Q: What does r²SCAN give for the (101) Ca4YS5 surface [I4/mmm] (terminated by half a layer of S, with Ca, S, Ca, S and Y beneath)?
A: The electron work function is 2.75 eV.

Task: estimate the r²SCAN result for the (011) Ti5CN4 surface [Immm] (terminated by half a layer of Ti, with N, Ti, N, Ti and C beneath).
Answer: electron work function 2.38 eV

Task: estimate the r2SCAN+rVV10 result for the (001) NbWSeS3 surface [Pm] (Se-terminated, with S beneath).
Answer: electron work function 5.80 eV

Q: What does r²SCAN give for the (001) surface of ThRhSi3 [I4mm] (ending in Rh over 2 Si)?
A: The electron work function is 4.42 eV.

Task: estimate the r²SCAN result for the (100) Ta3Cr3C surface [Fd-3m] (terminated by 4 Ta, with Ta beneath).
Answer: electron work function 3.90 eV

Q: What does r2SCAN+rVV10 give for the (111) surface of antiperovskite Ba3SnO [Pm-3m] (ending in half a plane of O over Ba3Sn)?
A: The electron work function is 2.53 eV.

Q: What does r²SCAN give for the (11-21) ErCuIn surface [P-62m] (CuIn-terminated, with Er beneath)?
A: The electron work function is 4.15 eV.

Task: estimate the r²SCAN result for the (110) La8Ir5Pd surface [I-4] (Ir-terminated, with La beneath).
Answer: electron work function 2.78 eV

Task: estimate the r²SCAN result for the (110) surface of Cu2BS3 [Cc] (ending in half a plane of CuS over CuS and S).
Answer: electron work function 5.33 eV

Q: What does r²SCAN give for the (001) Sc2CuAl surface [P4/mmm] (Al-terminated, with Sc beneath)?
A: The electron work function is 3.89 eV.

Task: estimate the r²SCAN result for the (001) NiIr3O6 surface [P2/m] (Ir2O2-terminated, with 2 O beneath).
Answer: electron work function 3.63 eV

Task: estimate the r2SCAN+rVV10 result for the (110) Cu2HgGeTe2Se2 surface [C2] (Hg-terminated, with Te beneath).
Answer: electron work function 4.89 eV